hydroxylated α-cristobalite SiO$_{2}$(101) with 4.9 single silanols per nm², reaction O-Hf(C5H5)(NMe2)2* + NH3 → O-Hf(NH2)(NMe2)2* + CpH (co-reactant's ligand exchange; following O-H* + HfCp(NMe2)3 → O-Hf(C5H5)(NMe2)2* + HNMe2; the grafted Hf is bonded to one O of the surface), 1.63 nm² surface cell | transition-state theory on r²SCAN+rVV10 (remark: this method missed its lab check on barriers; a barrierless path may exist; a higher saddle may lie on the way; the products lie above the transition state) | log10 of the surface reaction rate constant in s⁻¹, starting from the adsorbed state, at 300 °C: 0.7 | log10 of the surface reaction rate constant in s⁻¹, starting from the adsorbed state, at 400 °C: 2.6
amorphous HfO2 with 6.7 OH per nm², bis(cyclopentadienyl)dimethylhafnium adsorbed on a full inhibitor layer of aniline (bound by aniline + OH* → C6H6N* + H2O; 4.2 per nm²), less one molecule per cell,, 1.19 nm² cell | transition-state theory on r²SCAN+rVV10 (remark: not checked against measurements; one patch of a glass that a learned potential made; with estimated vibrations) | activation energy for molecular desorption from the Arrhenius equation at 250 °C: 0.68 eV | log10 of the attempt frequency for molecular desorption in s⁻¹ at 250 °C: 17.8 | common logarithm of k$_{des}$ in s⁻¹ for the molecularly adsorbed species leaving intact at 150 °C: 9.7 | common logarithm of k$_{des}$ in s⁻¹ for the molecularly adsorbed species leaving intact at 250 °C: 11.2 | common logarithm of k$_{des}$ in s⁻¹ for the molecularly adsorbed species leaving intact at 350 °C: 12.3